Simulation summary

1. Nb3Te4 [P6_3/m]: DFT-LDA shear modulus G 45 GPa, Young's modulus E 112 GPa
2. cordierite (Mg2Al4Si5O18): r2SCAN meta-GGA shear modulus G 54 GPa, Young's modulus E 144 GPa; vs measured: shear modulus = 45 GPa (cordierite, ceramic), Young's modulus = 138 GPa (cordierite, ceramic, 298 K)